First-principles data

Be2SnSiAs4 in Pc; r2SCAN+rVV10; E_form: -0.26 eV atom⁻¹
VO(NO3)3 in P21/c; r2SCAN+rVV10; E_form: -0.81 eV atom⁻¹
Hf15TiO9N15 in R3; r2SCAN meta-GGA; E_form: -2.51 eV atom⁻¹
Sr4Zr3Ti3O16 in I-4m2; r2SCAN meta-GGA; E_form: -3.50 eV atom⁻¹
ScZr3C3Sb in P63mc; r2SCAN meta-GGA; E_form: -0.96 eV atom⁻¹
CoNiSi2 in P21/m; DFT (PBEsol); E_form: -0.62 eV atom⁻¹
NaTl2SbTe3 in P213; r2SCAN+rVV10; E_form: -0.44 eV atom⁻¹
Hf2N2Te in Immm; r2SCAN meta-GGA; E_form: -1.66 eV atom⁻¹
CaNi5 in Cmcm; r2SCAN meta-GGA; E_form: -0.01 eV atom⁻¹
Ta3NbO4(AsO4)4 in P21; r2SCAN meta-GGA; E_form: -2.20 eV atom⁻¹
CsKIn2F6 in P21/m; r2SCAN+rVV10; E_form: -2.77 eV atom⁻¹
AlZr3GeSiSe3 in P-4m2; r2SCAN meta-GGA; E_form: -1.16 eV atom⁻¹
Hg3TeS2 in Cc; HSEsol; E_form: -0.25 eV atom⁻¹
Na4GeNb2TeO12 in C2/m; r2SCAN meta-GGA; E_form: -2.12 eV atom⁻¹
BaY2MgAl2Hf2O12 in I-42d; HSEsol; E_form: -3.45 eV atom⁻¹
antiperovskite Co3ZnN, non-spin-polarized; r2SCAN meta-GGA; E_form: 0.07 eV atom⁻¹